{"compound": "Mg5Se2Te3", "space_group": "Cm", "method": "r²SCAN+D4", "remark": "doubtful", "directional harmonic mean hole mass ⟨1/mh*⟩⁻¹ [mₑ]": 0.550}
{"compound": "monoclinic ordered Hf₁.₅Ti₁.₅N₂O₃", "space_group": "Cm", "system": "(001) in-plane biaxial strain of -1.2%", "method": "r²SCAN", "directional harmonic mean hole mass ⟨1/mh*⟩⁻¹ [mₑ]": 1.483, "average of the two in-plane principal stresses (tension taken as positive) [GPa]": -5.247}
{"compound": "orthorhombic yttrium chromium oxide YCrO₃", "space_group": "Pnma", "system": "(100) in-plane biaxial strain of -2%", "measured": "unstrained YCrO3 (orthorhombic perovskite, Pnma): ordered moment = 3 μB (for Cr, neutron diffraction)", "method": "r²SCAN", "remark": "not the ground state", "directional harmonic mean hole mass ⟨1/mh*⟩⁻¹ [mₑ]": 2.627, "maximum local spin moment [μ_B]": 2.813, "E_strained − E_unstrained [meV atom⁻¹]": 9.816, "average of the two in-plane principal stresses (tension taken as positive) [GPa]": -7.087}
{"compound": "monoclinic ordered Mg₀.₂₅Cd₀.₇₅S₀.₃₇₅Se₀.₆₂₅", "space_group": "Cm", "system": "(001) in-plane biaxial strain of +1%", "method": "r²SCAN", "directional harmonic mean hole mass ⟨1/mh*⟩⁻¹ [mₑ]": 0.430, "E_strained − E_unstrained [meV atom⁻¹]": 1.004, "average of the two in-plane principal stresses (tension taken as positive) [GPa]": 0.690}
{"compound": "tetragonal ordered Zr₀.₅Ti₀.₅O₂", "space_group": "P4/nbm", "method": "GLLB-SC", "remark": "doubtful", "directional harmonic mean hole mass ⟨1/mh*⟩⁻¹ [mₑ]": 4.817}
{"compound": "Mg2TiSiO6", "space_group": "R3", "method": "GGA-PBE", "remark": "doubtful", "directional harmonic mean hole mass ⟨1/mh*⟩⁻¹ [mₑ]": 1.772}
{"compound": "ZrNI", "space_group": "R-3m", "system": "-1.5% biaxial strain in the (0001) plane", "method": "r²SCAN+rVV10", "directional harmonic mean hole mass ⟨1/mh*⟩⁻¹ [mₑ]": 0.568, "E_strained − E_unstrained [meV atom⁻¹]": 6.957, "average of the two in-plane principal stresses (tension taken as positive) [GPa]": -3.556}
{"compound": "cubic SrSnO₃", "system": "+2% uniaxial deformation along [111]", "method": "TPSS", "remark": "doubtful", "directional harmonic mean hole mass ⟨1/mh*⟩⁻¹ [mₑ]": 1.012}
{"compound": "In2GeSiO7", "space_group": "Cm", "method": "GGA-PBE", "remark": "doubtful", "directional harmonic mean hole mass ⟨1/mh*⟩⁻¹ [mₑ]": 1.728}
{"compound": "monoclinic TiGeSiO₆", "space_group": "P2", "method": "r²SCAN", "directional harmonic mean hole mass ⟨1/mh*⟩⁻¹ [mₑ]": 2.548}
{"compound": "In2ClBr", "space_group": "Amm2", "method": "GGA-PBEsol", "directional harmonic mean hole mass ⟨1/mh*⟩⁻¹ [mₑ]": 0.263}
{"compound": "tetragonal lead aluminum titanium oxide PbAl₂TiO₆", "space_group": "I4̄2m", "method": "mBJ", "directional harmonic mean hole mass ⟨1/mh*⟩⁻¹ [mₑ]": 0.909}
{"compound": "rock-salt MgO", "method": "GGA-PBE", "directional harmonic mean hole mass ⟨1/mh*⟩⁻¹ [mₑ]": 0.855}
{"compound": "tetragonal ordered Ca₀.₅Sr₀.₅HfO₃", "space_group": "P4/mmm", "method": "revTPSS", "remark": "doubtful", "directional harmonic mean hole mass ⟨1/mh*⟩⁻¹ [mₑ]": 1.217}
{"compound": "trigonal yttrium lutetium oxide YLuO₃", "space_group": "P3m1", "method": "r²SCAN", "directional harmonic mean hole mass ⟨1/mh*⟩⁻¹ [mₑ]": 0.965}
{"compound": "monoclinic ZnSe₂O₅", "space_group": "C2/c", "system": "with the lattice vectors of CdSe₂O₅", "method": "GGA-PBEsol", "directional harmonic mean hole mass ⟨1/mh*⟩⁻¹ [mₑ]": 2.774}
{"compound": "tetragonal strontium hafnium titanium oxide Sr₃HfTiO₇", "space_group": "I4mm", "method": "GGA-PBEsol", "directional harmonic mean hole mass ⟨1/mh*⟩⁻¹ [mₑ]": 1.385}
{"compound": "ScGaN2", "space_group": "R-3m", "method": "GGA-PBE", "directional harmonic mean hole mass ⟨1/mh*⟩⁻¹ [mₑ]": 0.638, "G_VRH [GPa]": 90.48, "polycrystalline Young's modulus (Hill) [GPa]": 236.0, "elastic constant C11 [GPa]": 396.2, "elastic constant C12 [GPa]": 127.2}
{"compound": "orthorhombic SrPbTiSnO₆", "space_group": "Pmmm", "method": "PW91", "remark": "doubtful", "directional harmonic mean hole mass ⟨1/mh*⟩⁻¹ [mₑ]": 0.612}
{"compound": "trigonal hafnium zirconium titanium oxide HfZrTiO₆", "space_group": "P3m1", "method": "mBJ", "directional harmonic mean hole mass ⟨1/mh*⟩⁻¹ [mₑ]": 0.772}
{"compound": "monoclinic lithium lanthanum bismuth sulfide Li₂LaBiS₄", "space_group": "C2/m", "method": "mBJ", "remark": "doubtful", "directional harmonic mean hole mass ⟨1/mh*⟩⁻¹ [mₑ]": 0.966}
{"compound": "rhombohedral magnesium nickel oxide MgNiO₂", "space_group": "R3̄m", "system": "(0001) in-plane biaxial strain of -2.4%", "method": "GGA-PBEsol", "remark": "doubtful", "directional harmonic mean hole mass ⟨1/mh*⟩⁻¹ [mₑ]": 4.870}
{"compound": "MgZnGe2O6", "space_group": "R3", "method": "GGA-PBEsol", "directional harmonic mean hole mass ⟨1/mh*⟩⁻¹ [mₑ]": 2.192, "G_VRH [GPa]": 80.64, "polycrystalline Young's modulus (Hill) [GPa]": 210.1, "elastic constant C11 [GPa]": 353.9, "elastic constant C12 [GPa]": 147.0}
{"compound": "trigonal S", "space_group": "P3₁21", "method": "r²SCAN+D3(BJ)", "directional harmonic mean hole mass ⟨1/mh*⟩⁻¹ [mₑ]": 0.844}
{"compound": "Zn4SSeTe2", "space_group": "P-42m", "method": "r²SCAN", "directional harmonic mean hole mass ⟨1/mh*⟩⁻¹ [mₑ]": 0.267}
{"compound": "cubic potassium nickel fluoride K₂NiF₆", "space_group": "Fm3̄m", "method": "PW91", "remark": "doubtful", "directional harmonic mean hole mass ⟨1/mh*⟩⁻¹ [mₑ]": 8.409}
{"compound": "AlGa3O6", "space_group": "Cm", "system": "-1% uniaxial strain along [001]", "method": "GGA-PBE", "remark": "doubtful", "directional harmonic mean hole mass ⟨1/mh*⟩⁻¹ [mₑ]": 3.550}
{"compound": "potassium bismuth chloride KBiCl₄", "system": "two-dimensional structure", "method": "GGA-PBEsol", "directional harmonic mean hole mass ⟨1/mh*⟩⁻¹ [mₑ]": 4.581}
{"compound": "cubic CaSnO₃", "method": "r²SCAN", "remark": "doubtful", "directional harmonic mean hole mass ⟨1/mh*⟩⁻¹ [mₑ]": 1.035}
{"compound": "trigonal magnesium zinc oxide MgZn₅O₆", "space_group": "P31m", "system": "(0001) in-plane biaxial strain of -2.25%", "method": "optB88-vdW", "directional harmonic mean hole mass ⟨1/mh*⟩⁻¹ [mₑ]": 0.584}
{"compound": "MgPb2S2Se", "space_group": "Imm2", "system": "+0.5% biaxial strain in the (100) plane", "method": "optB86b-vdW", "remark": "doubtful", "directional harmonic mean hole mass ⟨1/mh*⟩⁻¹ [mₑ]": 0.346}
{"compound": "InGaN2", "space_group": "P3m1", "system": "-1.5% biaxial strain in the (11-20) plane", "method": "GGA-PBE", "remark": "doubtful: the gap is so narrow that the bands may be inverted", "directional harmonic mean hole mass ⟨1/mh*⟩⁻¹ [mₑ]": 0.124}